{"compound": "HfMoS3Te", "space_group": "P3m1", "system": "neutral Te vacancy, simulation box of 24 atoms", "method": "rev-vdW-DF2", "remark": "doubtful", "DOS within ~0.4 eV of E_F [states/eV per atom]": 0.408}
{"compound": "ordered Sc0.25In0.5Al0.25N", "space_group": "P-42m", "system": "Hg dopant on an Al site, 1-in-4 replacement", "method": "PET-OMat-S+D3(BJ) (machine-learned potential)", "energy of substitution [eV]": 5.50}
{"compound": "Co2Cu", "space_group": "P2/m", "method": "PET-OMat-S (machine-learned potential)", "remark": "without LO-TO splitting", "top zone-centre optical mode [cm^-1]": 272}
{"compound": "brucite (MgH2O2)", "system": "freestanding sheet, layer count 1", "method": "PET-MAD-S 1.6+D3(BJ) (machine-learned potential)", "cleavage energy [J/m^2]": 0.63}
{"compound": "VReSi4(100) slab", "space_group": "C2/m", "system": "film thickness 7.7 Å", "method": "DFT-PBE", "DOS within ~0.2 eV of E_F [states/eV per atom]": 0.688}
{"compound": "VPBr", "space_group": "P3m1", "system": "freestanding sheet, number of layers: 3", "method": "PBE+D3(BJ)", "magnetic moment per atom [Bohr magnetons per atom]": 0.33}
{"compound": "ZrTiSi4", "space_group": "Amm2", "method": "DFT-PBEsol", "lattice parameter along the a axis [Å]": 3.605, "lattice parameter b [Å]": 3.592, "cell parameter along the c axis [Å]": 14.02, "density ρ [g/cm3]": 4.602, "mean nearest-neighbour distance [Å]": 2.526, "minimum nearest-neighbour distance [Å]": 2.400}
{"compound": "Mg4Ta2Se9", "space_group": "P-3c1", "system": "neutral O at an interstitial site, pure-element reservoirs, 30-atom supercell", "method": "DFT-PBEsol", "remark": "doubtful", "formation energy E_f [eV]": -2.10}